TiSi₃O₈ in P3m1, #156 by GGA-PBEsol => lattice constant a 5.381 Å, lattice constant c 8.979 Å, density 1.918 g/cm³, mean distance to the nearest neighbour 1.630 Å